rutile TiO2 with 2 Al for Ti and 1 O vacancy in 16 formula units, lowest arrangement found, (110) film at +2% biaxial strain, space group Cm, the ideal rutile cell's axes a ≤ b, single domain at 0 K and fixed strain
functional: LDA
remark: the same calculation in r2SCAN+rVV10 missed its lab check; the rutile cell can't hold a distortion that may lower it; for one orientation of the dopants; the cell is polar, so this may be a frozen ferroelectric's response; r2SCAN+rVV10 missed a lab check of how strain shifts anatase's soft mode; undoped rutile TiO2 comes out much too soft
out-of-plane induced polarization at 1 MV/cm (softer sense): 4.17 μC/cm²
out-of-plane Wst at 1 MV/cm (softer field polarity): 2.07 J/cm³

SrTiO₃ (perovskite), (110) film at -1% biaxial strain, space group Imm2, pseudocubic axes a ≤ b, single domain at 0 K and fixed strain
functional: r2SCAN+rVV10 with PBEsol's Born charges and ε∞
remark: this method missed its lab check; functionals disagree on whether it's polar; seems to include a switch that may be irreversible; the cell is polar, so this may be a frozen ferroelectric's response; r2SCAN+rVV10 missed a lab check of how strain shifts anatase's soft mode; omits the quantum motion that keeps real SrTiO3 non-polar
out-of-plane induced polarization at 1 MV/cm (softer sense): 28.50 μC/cm²
out-of-plane Wst at 1 MV/cm (softer field polarity): 5.85 J/cm³

perovskite SrTiO3 with 1 Hf for Ti in 4 formula units, (001) film at -3% biaxial strain, space group P4, pseudocubic axes a ≤ b, single domain at 0 K and fixed strain
functional: PBEsol
remark: the same calculation in r2SCAN+rVV10 missed its lab check; for one orientation of the dopants; the cell is polar, so this may be a frozen ferroelectric's response; r2SCAN+rVV10 missed a lab check of how strain shifts anatase's soft mode; omits the quantum motion that keeps real SrTiO3 non-polar
out-of-plane induced polarization at 1 MV/cm (softer sense): 3.69 μC/cm²
out-of-plane Wst at 1 MV/cm (softer field polarity): 1.86 J/cm³

4-formula-unit SrTiO₃ perovskite supercell with 3 Ba substituted for Sr, lowest arrangement found, (001) film clamped to the lattice of SrMoO3, space group Pm, pseudocubic axes a ≤ b, single domain at 0 K and fixed strain
functional: r2SCAN+rVV10 with PBEsol's Born charges and ε∞
remark: this method missed its lab check; for one orientation of the dopants; the cell is polar, so this may be a frozen ferroelectric's response; r2SCAN+rVV10 missed a lab check of how strain shifts anatase's soft mode; omits the quantum motion that keeps real SrTiO3 non-polar
out-of-plane induced polarization at 1 MV/cm (softer sense): 4.99 μC/cm²
out-of-plane Wst at 1 MV/cm (softer field polarity): 2.70 J/cm³

perovskite SrTiO3 with 3 Ba for Sr in 4 formula units, lowest arrangement found, (001) film at -1% biaxial strain, space group Pm, pseudocubic axes a ≤ b, single domain at 0 K and fixed strain
functional: r2SCAN+rVV10 with PBEsol's Born charges and ε∞
remark: this method missed its lab check; functionals give different space groups; for one orientation of the dopants; the cell is polar, so this may be a frozen ferroelectric's response; r2SCAN+rVV10 missed a lab check of how strain shifts anatase's soft mode; omits the quantum motion that keeps real SrTiO3 non-polar
out-of-plane induced polarization at 1 MV/cm (softer sense): 3.23 μC/cm²
out-of-plane Wst at 1 MV/cm (softer field polarity): 1.63 J/cm³

rutile TiO₂ with 2 Ga_Ti and 1 V_O per 8-f.u. cell, IrO₂-clamped (110) epitaxial film, most stable arrangement identified, space group P1, ideal rutile axis convention with a ≤ b, fixed-strain monodomain values at 0 K
functional: r2SCAN+rVV10 with PBEsol's Born charges and ε∞
remark: this method missed its lab check; for one orientation of the dopants; the cell is polar, so this may be a frozen ferroelectric's response; r2SCAN+rVV10 missed a lab check of how strain shifts anatase's soft mode; undoped rutile TiO2 comes out much too soft
out-of-plane induced polarization at 1 MV/cm (softer sense): 8.72 μC/cm²
out-of-plane Wst at 1 MV/cm (softer field polarity): 4.79 J/cm³

rock-salt-structured MgO with Mg-site Be substitution (1 in 16 f.u.), (001) film at +1% biaxial strain, space group Cm, pseudocubic axes a ≤ b, single domain at 0 K and fixed strain
functional: PBEsol
remark: not checked against measurements; r2SCAN+rVV10 missed a lab check of how strain shifts anatase's soft mode; r2SCAN+rVV10 misses the rise in permittivity seen in real (Be,Mg)O films
out-of-plane induced polarization at 1 MV/cm (softer sense): 0.78 μC/cm²
out-of-plane Wst at 1 MV/cm (softer field polarity): 0.39 J/cm³

rutile TiO2 with 2 La for Ti and 1 O vacancy in 8 formula units, lowest arrangement found, (110) film clamped to the lattice of SnO2, space group P1, the ideal rutile cell's axes a ≤ b, single domain at 0 K and fixed strain
functional: r2SCAN+rVV10 with PBEsol's Born charges and ε∞
remark: this method missed its lab check; the rutile cell is probably only metastable; the rutile cell is partly reconstructed; functionals disagree on how polar it is; for one orientation of the dopants; r2SCAN+rVV10 missed a lab check of how strain shifts anatase's soft mode; undoped rutile TiO2 comes out much too soft
out-of-plane induced polarization at 1 MV/cm (softer sense): 1.33 μC/cm²
out-of-plane Wst at 1 MV/cm (softer field polarity): 0.67 J/cm³